{"formula": "Cu2ZnSnSe2S2", "sg": "P1", "xc": "rev-vdW-DF2", "energy of mixing from Cu2ZnSnS4 and Cu2ZnSnSe4 in the I-4 structure [meV/atom]": 2.391}